Compound, System, Theory, Remark, Result
dissociation of adsorbed SiH2Cl into SiH2* and Cl* on Si-terminated NbSi2(10-12), -, rev-vdW-DF2, not checked against measurements, reaction energy for separately adsorbed reactants and products -0.53 eV
surface reaction CH2C(O)CHO(ads) + O(ads) → CH2C(O)CO(ads) + OH(ads) on Cu(111), -, rev-vdW-DF2, not checked against measurements, reaction energy for separately adsorbed reactants and products -0.04 eV
CHOH_ads → HCO_ads + H_ads on silicon-terminated TiSi2(111) with the C54 structure, -, r²SCAN+rVV10//rev-vdW-DF2, not checked against measurements, reaction energy for separately adsorbed reactants and products -0.81 eV
"GaN (10-10) surface, otherwise clean", "reaction C2H5* → H* + C2H4(g) (β-hydride elimination; the group's β H atom goes to a surface Ga atom that is two bonds from its site) at two bonded surface atoms (Ga-C2H5 and N-H), cell cross-section 1.32 nm² parallel to the surface", r²SCAN+rVV10, not checked against measurements, "ΔE_rxn (separated products) 2.28 eV; ΔE(ads. products), pre-desorption reaction energy 1.33 eV; E_des (product) 0.94 eV"
reaction Mo(EtCp)2* → Mo(cyclo[C(CHCH3)CHCHCHCH])(EtCp)* + H* on Mo(110), -, r²SCAN+rVV10//rev-vdW-DF2, this method puts whole depositions too far uphill, reaction energy for separately adsorbed reactants and products -0.62 eV
the reaction SiI4* → SiI3* + I* on Si-terminated tetragonal MoSi2(112), -, RPBE//rev-vdW-DF2, not checked against measurements; an adsorbate has partly split, reaction energy for separately adsorbed reactants and products -0.58 eV
surface reaction Al(CH3)3_ads → Al(CH3)2_ads + CH3_ads over Rh(111), -, RPBE//rev-vdW-DF2, this method puts whole depositions too far uphill, reaction energy for separately adsorbed reactants and products -0.15 eV
otherwise uncovered germanium (001) surface with 2×1 periodicity, "reaction H* + H* → H2(g) (recombinative desorption) at the two atoms of one dimer (Ge-H and Si-H), cell cross-section 2.56 nm² parallel to the surface", r²SCAN+rVV10, not checked against measurements; other bonds change too; the surface rearranged as it relaxed, "ΔE_rxn (separated products) 1.58 eV; ΔE(ads. products), pre-desorption reaction energy 1.52 eV; E_des (product) 0.05 eV"
the reaction H2* + O* → OH* + H* on Si-terminated tetragonal WSi2(112), -, rev-vdW-DF2, not checked against measurements; the surface itself rearranges, reaction energy for separately adsorbed reactants and products -0.95 eV
chlorine-terminated Si(001)-2×1 surface with SB steps in the rebonded configuration, "reaction Ge2H6(g) + Cl* → GeH3* + GeH3Cl(g) (exchange with a surface group; the two bonds swap partners) at a surface Si atom that is rebonded to a step, cell cross-section 4.73 nm² parallel to the surface", rev-vdW-DF2//r²SCAN+rVV10, not checked against measurements; other bonds change too; the product isn't quite the equation's, "reaction energy after desorption of the gaseous product, relative to the separated reactants 1.23 eV; ΔE_rxn from the separated reactants to the adsorbed products, prior to desorption 1.05 eV; E_des (product) 0.18 eV"
surface reaction MoO2(NH2)Br2(ads) + H(ads) → MoO2(NH2)Br(ads) + HBr(ads) on Mo/N-terminated β-Mo2N(001), -, optB88-vdW//rev-vdW-DF2, this method puts whole depositions too far uphill, reaction energy for separately adsorbed reactants and products 0.84 eV
surface reaction cyclo[CH2CH2CH2CH2CH2CH2CH2CH](ads) → cyclo[CH2CH2CH2CH2CH2CH2CHCH](ads) + H(ads) on Ir(111), -, optB88-vdW//rev-vdW-DF2, not checked against measurements, reaction energy for separately adsorbed reactants and products -0.37 eV
formation of surface-bound Al(acac) and one Cl adatom from Al(acac)Cl adsorbed on the Al/Co-terminated (110) facet of CoAl, acac: acetylacetonate, rev-vdW-DF2, this method puts whole depositions too far uphill; the program warned about an electronic state, reaction energy for separately adsorbed reactants and products 0.15 eV
the reaction PO* → O* + P* on Al-terminated RuAl(100), -, r²SCAN+rVV10//rev-vdW-DF2, not checked against measurements, reaction energy for separately adsorbed reactants and products -0.79 eV
bare Ru(0001), "reaction HfCpCl3 → Hf(C5H5)Cl2* + Cl* (HfCpCl3 = trichloro(cyclopentadienyl)hafnium) at a full inhibitor layer of butanethiol (bound by BuSH → C4H9S* + ½ H2; 5.7 per nm²), less one molecule per cell,, 1.57 nm² cell", optB88-vdW//r²SCAN+rVV10, "not checked against measurements; the inhibitors move aside, over an unknown barrier", energy change of reaction from isolated reactants to adsorbed products 0.16 eV
dissociation of adsorbed SiBrCl3 into SiCl3* and Br* on Si-terminated TaSi2(10-12), -, rev-vdW-DF2, not checked against measurements, reaction energy for separately adsorbed reactants and products -1.21 eV
five-coordinate site of GaF3(01-12), "ligand transfer F* + BCl3 → Cl* + BFCl2, which hands Cl to a top Ga atom (originally bonded to 5 F), simulation cell with a 2.01 nm² cross-section parallel to the surface", ωB97M-V//r²SCAN+rVV10, not checked against measurements; the ligand ends on another atom, ΔEr from isolated reactants to desorbed products -0.87 eV; reaction energy of the product desorption step 0.20 eV
"amorphous SiO2 (OH/Si = 1/6, modeled as Si36O75H6)", "reaction Si-OH + NH3 → Si-NH2 + H2O of one molecule with one Si-OH bond, attack on the Si of one SiO4 unit, at a 1.62 Å bond selected for a low-lying product, leaving O attached to 1 H and 1 Si at an angle of 114°", r²SCAN on r²SCAN+rVV10 geometries, the same calculation in r2SCAN+rVV10 missed its lab check on reaction energies; the glass is a bond-switching model, "net reaction energy (zero at infinitely separated molecule and glass, byproduct evolved as free gas, exothermic negative) 0.46 eV"
H/4H-SiC(0001) (one H on every first-layer Si), "reaction Si-H* + HfCl4 → Si-Cl* + HfHCl3, cell footprint 0.98 nm²", rev-vdW-DF2//r²SCAN+rVV10, not checked against measurements; on the hexagonally stacked one of this polytype's two terraces; other bonds change too, "energy change of reaction from isolated reactants to adsorbed products 0.90 eV; overall energy change of reaction from isolated reactants to isolated products 1.02 eV; byproduct desorption energy, E_des 0.12 eV"
SiF2CH3* → SiFCH3* + F* step on ruthenium/silicon-terminated CsCl-type RuSi(110), -, RPBE//rev-vdW-DF2, not checked against measurements, reaction energy for separately adsorbed reactants and products 0.55 eV
dissociation of adsorbed SiHCl into SiH* and Cl* on Si-terminated Mo5Si3(110), -, RPBE//rev-vdW-DF2, not checked against measurements, reaction energy for separately adsorbed reactants and products -0.18 eV
amorphous Ta2O5 with 4.7 OH/nm², "reaction C5H13O2Si* + H* → C3H8 + C2H6O2Si* at a full inhibitor layer of trimethoxy(propyl)silane (bound by Si(nPr)(OMe)3 + H* → SiC5H13O2* + CH4O; 1.6 per nm²), cell footprint 1.27 nm²", rev-vdW-DF2//r²SCAN+rVV10, r2SCAN+rVV10 missed its lab check on layers' densities and losses; one patch of a glass that a learned potential made; the gaseous product is hardly bound there; the slab has a lower form, ΔEr (products adsorbed on the surface) 1.25 eV
the reaction Al(C2H5)2(acac)* → Al(C2H5)2* + acac* on Al/Sc-terminated Al3Sc(111), acac: acetylacetonate, rev-vdW-DF2, this method puts whole depositions too far uphill, reaction energy for separately adsorbed reactants and products -0.15 eV
surface reaction CHCHCCHCHC_ads → CCHCHC_ads + C2H2_ads over Co(0001), -, RPBE//rev-vdW-DF2, not checked against measurements, reaction energy for separately adsorbed reactants and products -0.24 eV
clean (010) facet of α-MoO3, "ligand transfer O* + BBr3 → O-BBr2* + Br*, which hands Br to a top Mo atom (originally bonded to 6 O), simulation cell with a 1.29 nm² cross-section parallel to the surface", r²SCAN+rVV10, not checked against measurements; the slab may be too thin, product energy with respect to the separated reactants -0.11 eV
the reaction Ti(CH3CH(CH3)O)3(NH)* + H* → Ti(CH3CH(CH3)O)2(NH)* + CH3CH(CH3)OH* on N/Ti-terminated TiN(100), -, r²SCAN+rVV10//rev-vdW-DF2, this method puts whole depositions too far uphill, reaction energy for separately adsorbed reactants and products 1.51 eV
"NH2/NH-terminated amorphous Si3N4 (4.3 NH2/nm², 4.3 NH/nm²)", "reaction NH2* + BuSH → SBu* + NH3 (BuSH = butanethiol), cell footprint 1.16 nm²", ωB97M-V//r²SCAN+rVV10, not checked against measurements; its edge-sharing tetrahedra may be unusually reactive; one patch of a glass that a learned potential made; the slab has a lower form, "energy change of reaction from isolated reactants to adsorbed products -0.75 eV; overall energy change of reaction from isolated reactants to isolated products -0.20 eV; overall reaction energy, separated reactants to separated products (annealed surface) -0.36 eV; byproduct desorption energy, E_des 0.55 eV"
decomposition of adsorbed Al(N(CH3)2)2(Me-amd) to adsorbed Al(N(CH3)2)2 and adsorbed Me-amd on the Al/Rh-terminated (110) surface of RhAl, "Me-amd: N,N'-dimethylacetamidinate", optB88-vdW//rev-vdW-DF2, this method puts whole depositions too far uphill, reaction energy for separately adsorbed reactants and products 0.00 eV
formation of OH* and I* from HI* and O* on the Ni-terminated (100) facet of delta-Ni2Si (axis convention b < a < c), -, rev-vdW-DF2, not checked against measurements, reaction energy for separately adsorbed reactants and products -1.62 eV
amorphous SiO2 with 4.1 OH per nm², "reaction [C2H3O2]* + HfCpCl3 → Cl* + [C2H3O2]Hf(C5H5)Cl2 (HfCpCl3 = trichloro(cyclopentadienyl)hafnium) at a full inhibitor layer of acetic acid (bound by AcOH + OH* → C2H3O2* + H2O; 3.4 per nm²), less one molecule per cell,, 1.45 nm² cell", rev-vdW-DF2//r²SCAN+rVV10, not checked against measurements; one patch of a glass that a learned potential made; the slab has a lower form, energy change of reaction from isolated reactants to adsorbed products -0.56 eV; overall energy change of reaction from isolated reactants to isolated products 0.26 eV
"fluorinated monoclinic ZrO2(-111), with 18.0 F per nm²", "etch step *ZrF5 + HCl(g) → *ZrF5-Cl + H (on 1 O) (HCl splitting its H-Cl bond), computational cell spanning 1.33 nm² in the surface plane", HSE06-D3(BJ)//r²SCAN+rVV10, "not checked against measurements; a surface atom is also pulled from its site; other bonds change too; the product isn't quite the equation's; the surface is metastable, as it has a lower form", energy of reaction (infinitely separated reactants to product) 0.85 eV
reaction Ir(acac)* → Ir(CH3C(O)CHC(CH2)O)* + H* on Al/Ir-terminated IrAl(110), acac: acetylacetonate, r²SCAN+rVV10//rev-vdW-DF2, this method puts whole depositions too far uphill, reaction energy for separately adsorbed reactants and products -0.35 eV